At the transition-state theory on optB88-vdW//r2SCAN+rVV10 level, tetraisopropoxohafnium adsorbed on a full inhibitor layer of butanethiol (bound by BuSH → C4H9S* + ½ H2; 6.1 per nm²) on Cu(111) (clean surface) (1.48 nm² slab cell, gas phase at 10 Pa) (remark: not checked against measurements; with estimated vibrations) shows a log10 of the equilibrium site occupancy (fraction of sites) by the intact molecule at 250 °C, neglecting reactions of -7.0.